the elementary reaction chain-C6* → CCCC* + C2* on NiAl(110) (Al/Ni termination) (chain-C6: a chain of bare carbon atoms) was studied in r2SCAN+rVV10//rev-vdW-DF2 (remark: not checked against measurements), where its ΔrE for separately adsorbed species equals -0.03 eV.
A Mo dopant on an In site (Mo_In) in c-In2O3 (In(C2) site, q = +3) was studied in PBEsol, where its nearest-neighbor Mo–O distance (4 O atoms) equals 1.85 Å, its radial force constant kr between Mo and each of its 4 nearest O neighbours equals 14.7 eV/Å², its distance from Mo to each of its 5th through 6th closest O neighbors equals 2.18 Å and its Mo–O stretching force constant for the 5th to 6th nearest O atoms equals 0.5 eV/Å².
Within scalar-relativistic Hartree-Fock, an isolated pair of neutral Pd and W atoms (lowest electronic state found, relative to the separate atoms) (remark: not checked against measurements; lacks spin-orbit coupling, which matters here) is found to have an interaction energy ΔE_int at 1.8 Å of 6.762 eV, an interaction energy ΔE_int at 2 Å of 2.695 eV and an interaction energy ΔE_int at 2.2 Å of 1.026 eV.
Intact adsorbed MeOH on hydroxyl-covered monoclinic HfO2(-111) with OH densities of 2.3 nm⁻² (terminal) and 2.3 nm⁻² (bridging) (areal coverage of 0.76 per square nanometer) was studied in r2SCAN on r2SCAN+rVV10 geometries, where its adsorbate-induced VL shift vs. the surface before adsorption equals -0.35 eV.
Within PBEsol ΔSCF on r2SCAN+rVV10 geometries, a Si atom (bonded to 2 C and 2 Cl) of intact adsorbed SiMe2Cl2 on clean Si(100)-p(2×2) surface with asymmetric dimers (areal coverage of 0.85 per square nanometer) (remark: not checked against measurements; at best metastable, as a reacted form is lower; less sure, as electrons probably drifted into a level that the hole pulls down) is found to have a core-level Si 2p3/2 binding-energy shift (relative to Si bonded to 2 C and 2 Cl in gaseous SiMe2Cl2) of -0.46 eV.
Within HISS, a P monovacancy (V_P) in InP (total spin moment of 1 μB in the 0 charge state and 0 μB in the -1 charge state) (remark: one charge is never the lowest (negative U); such values missed their lab check) is found to have a Franck-Condon photoionization energy for electron release from charge -1 of 1.00 eV, a classical (Franck-Condon) emission energy for radiative hole capture at charge -1 of 0.73 eV and a vertical hole photoionization energy of the defect in charge state 0 of 1.71 eV.
W(CO)3 adsorbed on W(110) was studied in rev-vdW-DF2, where its shortest W(adsorbate)–W(surface) bond length equals 2.53 Å, its shortest adsorbate-to-substrate C–W bond distance equals 2.15 Å, its shortest adsorbate-to-substrate O–W bond distance equals 2.04 Å, its length of the longest W-C bond within the adsorbed species equals 2.13 Å and its length of the longest C-O bond within the adsorbed species equals 1.39 Å.
Within B2GP-PLYP-D3(BJ)//ωB97X-D3(BJ), the polar dissociation SnH2I + e⁻ → I⁻ + SnH2⁺ (weakly associated fragments) + e⁻ in the gas phase (remark: not checked against measurements) is found to have a 0 K thermochemical threshold energy of 6.46 eV.
aqueous-phase Si–H scission by OH⁻ in the SiH(SiH3)2-H cluster model of Si (4 additional explicit water molecules, 1 M etchant, associative pathway, not the lowest path found) was studied in DLPNO-CCSD(T)/CBS//B3LYP-D4 plus ωB97M-V/SMD solvation (remark: this method missed its lab check), where its ΔG‡(25 °C, largest rise from reactants or any earlier minimum) equals 86.8 kJ mol⁻¹.
an isolated neutral Co–Au atom pair (energetically most favorable electronic state identified) was studied in scalar-relativistic r2SCAN, where its highest occupied molecular orbital energy at a separation of 0.8 Å equals -4.86 eV, its highest occupied molecular orbital energy at a separation of 0.9 Å equals -4.70 eV, its highest occupied molecular orbital energy at a separation of 1 Å equals -4.63 eV, its highest occupied molecular orbital energy at a separation of 1.1 Å equals -4.37 eV, its highest occupied molecular orbital energy at a separation of 1.2 Å equals -4.11 eV and its highest occupied molecular orbital energy at a separation of 1.3 Å equals -3.76 eV.
Within r2SCAN-D4//ωB97X-D3(BJ), the gas-phase silylation WOCl4 + SiH4 → WO(SiH3)Cl3 + HCl (remark: not checked against measurements) is found to have a heat of reaction ΔH at 298 K of 80.6 kJ mol⁻¹.
Within a collision-limit estimate on ωB97M-V//PBE0-D3(BJ), the gas-phase reaction MoO2Cl2(py) → MoO2Cl2 + pyridine (py: pyridine) (remark: not checked against measurements) is found to have a common logarithm of an upper bound on the high-pressure-limit rate constant in s⁻¹ at 200 °C of 10.4, a common logarithm of an upper bound on the high-pressure-limit rate constant in s⁻¹ at 300 °C of 11.8 and a common logarithm of an upper bound on the high-pressure-limit rate constant in s⁻¹ at 400 °C of 12.8.